compound  system  method  remark  result
bare θ-TaN(0001), ending in Ta  ordered monolayer of the thiol C18H38S (R-SH → RS* + ½ H2, R = octadecyl), 3.84 molecules per nm², 2 per cell  optB88-vdW on rev-vdW-DF2 geometries  not checked against measurements; noisy by about 0.05 eV  work function of the uncoated surface 5.26 eV
Ru(10-10) with 1.1 F per nm² on its terrace  etch step *Ru + *F → RuF(g) (the Ru is an adatom, and takes F from the terrace), 0.92 nm² cell  rev-vdW-DF2//r2SCAN+rVV10  not checked against measurements; its electronic state is in doubt; r2SCAN+rVV10's magnetism here may be an artefact; the open-shell product is less sure; the saddle may be that of another motion  overall barrier (largest rise from any state to a later one, desorption included) 6.27 eV